Calculated properties

* TiMo2Si2Ge4 in No. 5: LDA density of states N(E) averaged over approximately EF ± 0.4 eV 0.397 states/eV per atom
* MnFePd4Al8 intermetallic in No. 10: PBEsol net magnetic moment μ 0.14 μB/atom
* GeBi2Te4 in R-3m, Pd substituting for Ge, 1 in 4: rVV10 (remark: doubtful: the moment doesn't fit the electron count, so bands are partly filled on this k-mesh) calculated largest gap near EF 0.319 eV, calculated E_LUMO − E_HOMO 0.000 eV; vs measured: undoped GeBi2Te4 (R-3m): optical gap = 0.23 eV (298 K)
* B5N3P2 in Imm2, No. 44, substitutional Zn on the B site (next to 4 N), 1 in 35: r²SCAN cell parameter a 2.835 Å, b lattice parameter 14.38 Å, length of lattice vector c 4.003 Å, mean distance between the dopant and its 4 nearest neighbours 1.949 Å, per-atom volume change ΔV/V0 1.676 %
* WRu2Al intermetallic in No. 225, (110)-oriented surface, 10.7 Å thick film: PBEsol WF 4.84 eV
* Cr3Pd intermetallic in No. 223: HSE06 mean atomic volume 12.1 Å³/atom
* FeNiTe (iron nickel telluride) in No. 164: LDA density of states N(E) averaged over approximately EF ± 0.2 eV 0.742 states/eV per atom, spin polarisation in the vicinity of the Fermi level -13.07 %, Hill shear modulus 23.84 GPa, VRH Young's modulus 63.71 GPa, single-crystal elastic constant C11 174.2 GPa, single-crystal elastic constant C12 114.8 GPa
* tetragonal PdO in P42/mmc, N substituting for O, 1 in 16: HSE06 calculated largest gap near EF 0.805 eV, calculated E_LUMO − E_HOMO 0.000 eV; vs measured: undoped PdO (P42/mmc): optical gap = 0.6 eV (298 K, diffuse reflectance)
* Mg2NiGa8 in P4/mmm, neutral Mg vacancy, 33-atom cell, from the pure elements: PET-OMat-S (machine-learned potential) formation energy 0.38 eV
* AuAl in Pnma, (010) surface, 7.0 Å film: r²SCAN+SOC (remark: doubtful) density of states N(E) averaged over approximately EF ± 0.2 eV 0.286 states/eV per atom
* CaCuP2 (calcium copper phosphide), film, in (100) orientation,, thickness ≈ 10 Å, indices referred to the ordered cell, Sr substituted for the outermost Ca: HSEsol (remark: doubtful) density of states N(E) averaged over approximately EF ± 0.2 eV 0.257 states/eV per atom
* TiNbSi4 (titanium niobium silicide) in No. 12, (100)-oriented surface, 13.6 Å thick film: r²SCAN+SOC (remark: doubtful: it includes the strain energy of another functional's geometry) specific surface energy 1.64 J/m^2
* Cd2Hg2ZnS5 (cadmium mercury zinc sulfide) in No. 8, (010)-oriented surface, 8.1 Å thick film: HSE12s VBM depth below vacuum 6.50 eV
* InGaS2 (indium gallium sulfide) in No. 15, (001)-oriented surface, 11.9 Å thick film: WC conduction band minimum below the vacuum level 3.92 eV
* LaAu2 intermetallic, film, in (110) orientation,, thickness t ≈ 8 Å: BEEF-vdW density of states N(E) averaged over approximately EF ± 0.2 eV 0.823 states/eV per atom
* Y2Pd2Al intermetallic in No. 127: SevenNet-0 (machine-learned potential) formation energy -0.84 eV/atom